Simulation summary

[DFT-PBEsol] In₆Se₇ (P2₁/m, #11), +0.8% uniaxial strain along [010]: energy relative to the unstrained cell = 0.289 meV/atom, uniaxial stress, positive in tension = 0.467 GPa